Computed values

1. ZB InP, In-on-P antisite defect, q = +2, S = 1, approx. C3v: HSE06 hybrid DFT (remark: the ground state is unsure) summed spin population Σρ(In) 1.33 electrons, summed spin population Σρ(P) 0.67 electrons